| Crystal | Symmetry | System | Theory | Electron affinity [eV] |
|---|---|---|---|---|
| bismuth cuprate (Bi2CuO4) | #108 | (100) surface plane, top layer half a plane of Cu, then O, from the bulk band edges | DFT-HSE06 | 2.8 |
| MgCdSi2P4 | I-4 | (110) surface, ending in P over CdSi, from the bulk band edges | DFT-HSE06 | 3.9 |
| ZnIr2S4 | #227 | (111) surface plane, top layer half a plane of Ir, then Zn, from the bulk band edges | DFT-HSE06 | 3.0 |
| Rb3NpO4(OH)2·H2O | #14 | (010) surface plane, top layer OH, then RbH, from the bulk band edges | DFT-HSE06 | 2.4 |